{"formula": "CoNiCuGa", "sg": "F-43m", "xc": "DFT-r2SCAN", "ratio of absorption cross-section to particle volume for a small sphere suspended in water at wavelengths of 400 to 700 nm [μm²/μm³]": 25, "ratio of absorption cross-section to particle volume for a small sphere suspended in water at wavelengths of 700 to 1350 nm [μm²/μm³]": 4.4}
{"formula": "Al3AuCa", "sg": "I4mm, no. 107", "xc": "DFT-r2SCAN", "ratio of absorption cross-section to particle volume for a small sphere suspended in water at wavelengths of 400 to 700 nm [μm²/μm³]": 13, "ratio of absorption cross-section to particle volume for a small sphere suspended in water at wavelengths of 700 to 1350 nm [μm²/μm³]": 6.2}
{"formula": "BiInSe2", "sg": "R-3m, no. 166", "xc": "r²SCAN+rVV10", "ratio of absorption cross-section to particle volume for a small sphere suspended in water at wavelengths of 400 to 700 nm [μm²/μm³]": 12, "ratio of absorption cross-section to particle volume for a small sphere suspended in water at wavelengths of 700 to 1350 nm [μm²/μm³]": 2.1}
{"formula": "Ag2Au3In", "sg": "Pmmn, no. 59", "xc": "DFT-r2SCAN", "ratio of absorption cross-section to particle volume for a small sphere suspended in water at wavelengths of 400 to 700 nm [μm²/μm³]": 29, "ratio of absorption cross-section to particle volume for a small sphere suspended in water at wavelengths of 700 to 1350 nm [μm²/μm³]": 1.5}
{"formula": "Al4CoSr", "sg": "Pmma, no. 51", "xc": "DFT-r2SCAN", "ratio of absorption cross-section to particle volume for a small sphere suspended in water at wavelengths of 400 to 700 nm [μm²/μm³]": 13, "ratio of absorption cross-section to particle volume for a small sphere suspended in water at wavelengths of 700 to 1350 nm [μm²/μm³]": 4.2}
{"formula": "GeRh6Ti", "sg": "P4/mmm, no. 123", "xc": "DFT-r2SCAN", "ratio of absorption cross-section to particle volume for a small sphere suspended in water at wavelengths of 400 to 700 nm [μm²/μm³]": 7.5, "ratio of absorption cross-section to particle volume for a small sphere suspended in water at wavelengths of 700 to 1350 nm [μm²/μm³]": 2.7}
{"formula": "AlPd5Sb", "sg": "P4/mmm, no. 123", "xc": "DFT-r2SCAN", "ratio of absorption cross-section to particle volume for a small sphere suspended in water at wavelengths of 400 to 700 nm [μm²/μm³]": 20, "ratio of absorption cross-section to particle volume for a small sphere suspended in water at wavelengths of 700 to 1350 nm [μm²/μm³]": 4.1}
{"formula": "Sc2Ga5Al", "sg": "Pbam", "xc": "DFT-r2SCAN", "ratio of absorption cross-section to particle volume for a small sphere suspended in water at wavelengths of 400 to 700 nm [μm²/μm³]": 9.0, "ratio of absorption cross-section to particle volume for a small sphere suspended in water at wavelengths of 700 to 1350 nm [μm²/μm³]": 4.2}
{"formula": "La2SbTe", "sg": "R-3m, no. 166", "xc": "r²SCAN+rVV10", "ratio of absorption cross-section to particle volume for a small sphere suspended in water at wavelengths of 400 to 700 nm [μm²/μm³]": 10, "ratio of absorption cross-section to particle volume for a small sphere suspended in water at wavelengths of 700 to 1350 nm [μm²/μm³]": 15}
{"formula": "IrMoNi", "sg": "P21/m, no. 11", "xc": "DFT-r2SCAN", "ratio of absorption cross-section to particle volume for a small sphere suspended in water at wavelengths of 400 to 700 nm [μm²/μm³]": 7.3, "ratio of absorption cross-section to particle volume for a small sphere suspended in water at wavelengths of 700 to 1350 nm [μm²/μm³]": 2.7}
{"formula": "CaRh2PdGa4", "sg": "R-3m", "xc": "DFT-r2SCAN", "ratio of absorption cross-section to particle volume for a small sphere suspended in water at wavelengths of 400 to 700 nm [μm²/μm³]": 24, "ratio of absorption cross-section to particle volume for a small sphere suspended in water at wavelengths of 700 to 1350 nm [μm²/μm³]": 5.0}
{"formula": "Ca2Ag3AuAl4", "sg": "P-4m2", "xc": "DFT-r2SCAN", "ratio of absorption cross-section to particle volume for a small sphere suspended in water at wavelengths of 400 to 700 nm [μm²/μm³]": 28, "ratio of absorption cross-section to particle volume for a small sphere suspended in water at wavelengths of 700 to 1350 nm [μm²/μm³]": 4.1}
{"formula": "Hf3Ir12Sc", "sg": "P4/mmm, no. 123", "xc": "DFT-r2SCAN", "ratio of absorption cross-section to particle volume for a small sphere suspended in water at wavelengths of 400 to 700 nm [μm²/μm³]": 12, "ratio of absorption cross-section to particle volume for a small sphere suspended in water at wavelengths of 700 to 1350 nm [μm²/μm³]": 4.6}
{"formula": "AgNi4Ta", "sg": "F-43m, no. 216", "xc": "DFT-r2SCAN", "ratio of absorption cross-section to particle volume for a small sphere suspended in water at wavelengths of 400 to 700 nm [μm²/μm³]": 13, "ratio of absorption cross-section to particle volume for a small sphere suspended in water at wavelengths of 700 to 1350 nm [μm²/μm³]": 3.5}
{"formula": "MoNbTaTi", "sg": "Imm2, no. 44", "xc": "DFT-r2SCAN", "ratio of absorption cross-section to particle volume for a small sphere suspended in water at wavelengths of 400 to 700 nm [μm²/μm³]": 13, "ratio of absorption cross-section to particle volume for a small sphere suspended in water at wavelengths of 700 to 1350 nm [μm²/μm³]": 4.0}
{"formula": "Ca6NZn16", "sg": "Im-3m, no. 229", "xc": "DFT-r2SCAN", "ratio of absorption cross-section to particle volume for a small sphere suspended in water at wavelengths of 400 to 700 nm [μm²/μm³]": 14, "ratio of absorption cross-section to particle volume for a small sphere suspended in water at wavelengths of 700 to 1350 nm [μm²/μm³]": 3.5}
{"formula": "MoNiTi2", "sg": "P4/mmm, no. 123", "xc": "DFT-r2SCAN", "ratio of absorption cross-section to particle volume for a small sphere suspended in water at wavelengths of 400 to 700 nm [μm²/μm³]": 11, "ratio of absorption cross-section to particle volume for a small sphere suspended in water at wavelengths of 700 to 1350 nm [μm²/μm³]": 4.1}
{"formula": "Ca2PtRhSn4", "sg": "Amm2, no. 38", "xc": "DFT-r2SCAN", "ratio of absorption cross-section to particle volume for a small sphere suspended in water at wavelengths of 400 to 700 nm [μm²/μm³]": 16, "ratio of absorption cross-section to particle volume for a small sphere suspended in water at wavelengths of 700 to 1350 nm [μm²/μm³]": 7.5}
{"formula": "Ca3Mg2Pd3", "sg": "P63/mcm", "xc": "DFT-r2SCAN", "ratio of absorption cross-section to particle volume for a small sphere suspended in water at wavelengths of 400 to 700 nm [μm²/μm³]": 37, "ratio of absorption cross-section to particle volume for a small sphere suspended in water at wavelengths of 700 to 1350 nm [μm²/μm³]": 3.9}
{"formula": "Ga3GeNb12", "sg": "Pmmm, no. 47", "xc": "DFT-r2SCAN", "ratio of absorption cross-section to particle volume for a small sphere suspended in water at wavelengths of 400 to 700 nm [μm²/μm³]": 11, "ratio of absorption cross-section to particle volume for a small sphere suspended in water at wavelengths of 700 to 1350 nm [μm²/μm³]": 4.6}
{"formula": "Ge2In3IrY3", "sg": "P-62m, no. 189", "xc": "DFT-r2SCAN", "ratio of absorption cross-section to particle volume for a small sphere suspended in water at wavelengths of 400 to 700 nm [μm²/μm³]": 9.7, "ratio of absorption cross-section to particle volume for a small sphere suspended in water at wavelengths of 700 to 1350 nm [μm²/μm³]": 2.5}
{"formula": "HfIr", "sg": "Cmcm", "xc": "DFT-r2SCAN", "ratio of absorption cross-section to particle volume for a small sphere suspended in water at wavelengths of 400 to 700 nm [μm²/μm³]": 13, "ratio of absorption cross-section to particle volume for a small sphere suspended in water at wavelengths of 700 to 1350 nm [μm²/μm³]": 4.3}
{"formula": "Au3Ba2Bi4Cu", "sg": "P-4m2, no. 115", "xc": "r²SCAN+rVV10", "ratio of absorption cross-section to particle volume for a small sphere suspended in water at wavelengths of 400 to 700 nm [μm²/μm³]": 16, "ratio of absorption cross-section to particle volume for a small sphere suspended in water at wavelengths of 700 to 1350 nm [μm²/μm³]": 6.4}
{"formula": "MgRh2Ti", "sg": "P4/mmm, no. 123", "xc": "DFT-r2SCAN", "ratio of absorption cross-section to particle volume for a small sphere suspended in water at wavelengths of 400 to 700 nm [μm²/μm³]": 12, "ratio of absorption cross-section to particle volume for a small sphere suspended in water at wavelengths of 700 to 1350 nm [μm²/μm³]": 4.6}
{"formula": "Au4CuGa3Sr2", "sg": "P-4m2, no. 115", "xc": "DFT-r2SCAN", "ratio of absorption cross-section to particle volume for a small sphere suspended in water at wavelengths of 400 to 700 nm [μm²/μm³]": 24, "ratio of absorption cross-section to particle volume for a small sphere suspended in water at wavelengths of 700 to 1350 nm [μm²/μm³]": 4.7}
{"formula": "GeSbSc4Se2", "sg": "P2/m, no. 10", "xc": "DFT-r2SCAN", "ratio of absorption cross-section to particle volume for a small sphere suspended in water at wavelengths of 400 to 700 nm [μm²/μm³]": 16, "ratio of absorption cross-section to particle volume for a small sphere suspended in water at wavelengths of 700 to 1350 nm [μm²/μm³]": 6.0}
{"formula": "CuGa8Mg2", "sg": "P4/mmm, no. 123", "xc": "DFT-r2SCAN", "ratio of absorption cross-section to particle volume for a small sphere suspended in water at wavelengths of 400 to 700 nm [μm²/μm³]": 5.1, "ratio of absorption cross-section to particle volume for a small sphere suspended in water at wavelengths of 700 to 1350 nm [μm²/μm³]": 1.4}
{"formula": "CTe5Zr4", "sg": "C2/m, no. 12", "xc": "r²SCAN+rVV10", "ratio of absorption cross-section to particle volume for a small sphere suspended in water at wavelengths of 400 to 700 nm [μm²/μm³]": 13, "ratio of absorption cross-section to particle volume for a small sphere suspended in water at wavelengths of 700 to 1350 nm [μm²/μm³]": 7.1}
{"formula": "CuIn2La", "sg": "I4/mmm, no. 139", "xc": "DFT-r2SCAN", "ratio of absorption cross-section to particle volume for a small sphere suspended in water at wavelengths of 400 to 700 nm [μm²/μm³]": 20, "ratio of absorption cross-section to particle volume for a small sphere suspended in water at wavelengths of 700 to 1350 nm [μm²/μm³]": 3.3}
{"formula": "Ga2NiTi3", "sg": "P4/mmm, no. 123", "xc": "DFT-r2SCAN", "ratio of absorption cross-section to particle volume for a small sphere suspended in water at wavelengths of 400 to 700 nm [μm²/μm³]": 13, "ratio of absorption cross-section to particle volume for a small sphere suspended in water at wavelengths of 700 to 1350 nm [μm²/μm³]": 5.7}
{"formula": "MgNi5P", "sg": "P4/mmm, no. 123", "xc": "DFT-r2SCAN", "ratio of absorption cross-section to particle volume for a small sphere suspended in water at wavelengths of 400 to 700 nm [μm²/μm³]": 17, "ratio of absorption cross-section to particle volume for a small sphere suspended in water at wavelengths of 700 to 1350 nm [μm²/μm³]": 3.3}
{"formula": "CrNb4Ru3", "sg": "P4/mmm, no. 123", "xc": "DFT-r2SCAN", "ratio of absorption cross-section to particle volume for a small sphere suspended in water at wavelengths of 400 to 700 nm [μm²/μm³]": 8.6, "ratio of absorption cross-section to particle volume for a small sphere suspended in water at wavelengths of 700 to 1350 nm [μm²/μm³]": 3.6}